First-principles data

adsorbed silver cluster of 3 atoms on single-layer MoSe2, lowest in energy among the flat-lying isomers; r2SCAN+rVV10 (remark: the program warned about an electronic state); shortest Ag-Ag distance in the cluster: 2.62 Å; d_min to surface Se: 2.80 Å; overall charge state of the cluster from Bader charge analysis: 0.43 e; cluster net spin magnetic moment from Hirshfeld analysis: 0.4 μB; adhesion energy of the cluster to the support, without cluster relaxation energy (positive = attractive): 1.59 eV